First-principles data

Q: What does r²SCAN give for YNbSi (I4/mmm)?
A: The EFG tensor eigenvalue V$_{zz}$ for Si is -0.47 ×10²¹ V/m² and the η of the EFG at Si is 0.00.